Task: estimate the SevenNet-0 (machine-learned potential) result for a Sr-for-Ca substitution (Sr$_{\mathrm{Ca}}$) (next to 4 Ca and 12 Pt) in Ca$_3$LaPt$_8$ (Cm, #8) (1 out of 9).
Answer: substitution energy 0.26 eV

Task: estimate the r²SCAN result for a Pb-for-Ga substitution (Pb$_{\mathrm{Ga}}$) (next to 8 Ga and 4 Mn) in Mn$_2$Ga$_3$ (P4/m, #83) (1 out of 18).
Answer: substitution energy 1.91 eV

Q: What does HSE06 give for a Mg-for-As substitution (Mg$_{\mathrm{As}}$) (next to 3 Pd and 6 Y) in YPdAs (P31m, #157) (1 out of 9) (remark: doubtful: it includes the strain energy of another functional's geometry)?
A: The substitution energy is 4.53 eV.

Q: What does r²SCAN+rVV10 give for a Tl-for-Pb substitution (Tl$_{\mathrm{Pb}}$) in a sheet of PbZnSeTe (1 out of 9) (remark: doubtful: it includes the strain energy of another functional's geometry)?
A: The substitution energy is 0.76 eV.

Task: estimate the r²SCAN result for a Na-for-Ca substitution (Na$_{\mathrm{Ca}}$) in Sr$_4$CaO$_5$ (I4/m, #87) (1 out of 4).
Answer: substitution energy 4.62 eV

Task: estimate the vdW-DF2 result for a Bi-for-Sn substitution (Bi$_{\mathrm{Sn}}$) in Ag$_2$HgSnS$_4$ (Pmn2$_1$, #31) (1 out of 4) (remark: doubtful: it includes the strain energy of another functional's geometry).
Answer: substitution energy 1.09 eV

Q: What does LDA give for an In-for-Au substitution (In$_{\mathrm{Au}}$) (next to 10 Au and 2 Sn) in ζ′-Au$_5$Sn (1 out of 20) (remark: doubtful: it includes the strain energy of another functional's geometry)?
A: The substitution energy is -0.35 eV.

Task: estimate the r²SCAN result for a Nb-for-Hf substitution (Nb$_{\mathrm{Hf}}$) in HfRu$_2$FeC (P2/m, #10) (1 out of 6).
Answer: substitution energy 1.26 eV

Q: What does r²SCAN give for an O-for-N substitution (O$_{\mathrm{N}}$) (next to 4 Nb, 1 Ti and 1 Zr) in Zr$_2$TiNbN$_4$ (P4mm, #99) (1 out of 16)?
A: The substitution energy is -1.09 eV.

Q: What does PET-OMat-S (machine-learned potential) give for Ni substituting for Al in YPd5Al2 (Fmmm) (1 in 8)?
A: The substitution energy is 1.53 eV.

Task: estimate the TM result for an Au-for-Zn substitution (Au$_{\mathrm{Zn}}$) in Mg$_3$Cu$_2$Zn$_2$P$_4$ (P$\bar{3}$m1, #164) (1 out of 8) (remark: doubtful: it includes the strain energy of another functional's geometry).
Answer: substitution energy 0.43 eV

Q: What does r²SCAN give for Pd substituting for Cu (next to 6 Hf and 3 Zn) in HfCuZn (P31m) (1 in 9)?
A: The substitution energy is -0.88 eV.

Q: What does HSE06 give for Ca substituting for Sb in Cu3SbSe4 (I-42m) (1 in 4)?
A: The substitution energy is -1.01 eV.

Q: What does r²SCAN give for P substituting for Se (site 2 of 2) in Y5SbSe4 (C2/m) (1 in 20)?
A: The substitution energy is -0.35 eV.

Task: estimate the TM result for a Ni-for-Cu substitution (Ni$_{\mathrm{Cu}}$) in chalcopyrite CuBS$_2$ (1 out of 8) (remark: doubtful: it includes the strain energy of another functional's geometry).
Answer: substitution energy 0.28 eV

Task: estimate the MS-PBEl result for an As-for-Si substitution (As$_{\mathrm{Si}}$) (8-fold site) in ScRh$_3$Si$_7$ (R$\bar{3}$c, #167) (1 out of 28) (remark: doubtful: it includes the strain energy of another functional's geometry).
Answer: substitution energy 0.81 eV